Simulation summary

Within a learned potential, Ga₀.₁₅Ge₀.₂As₀.₂₅S₀.₄ glass is found to have a specific mass of 3.824 g/cc, a total atomic number density of 40.73 atoms/nm³ and a mean coordination number (MCN) of 3.06.

Within r2SCAN with HSE06's shift, amorphous Nb71Bi29 oxide (remark: a learned potential made the glass) is found to have a calculated Tauc gap of 3.95 eV and a refractive index at 633 nm of 2.216.

Within r²SCAN, glassy Fe₀.₄₂Ni₀.₃₂B₀.₁₇C₀.₀₉ (remark: a learned potential made the glass) is found to have a gravimetric density of 7.625 g/cc, an average CN of 11.6, an avg. bond length of 2.398 Å and an E_form of 0.0567 eV/atom.

HfScOxNy glass (Hf:Sc = 67:33, O:N = 66:34) was studied in r²SCAN (remark: a learned potential made the glass), where its static dielectric constant ε0 equals 21.8.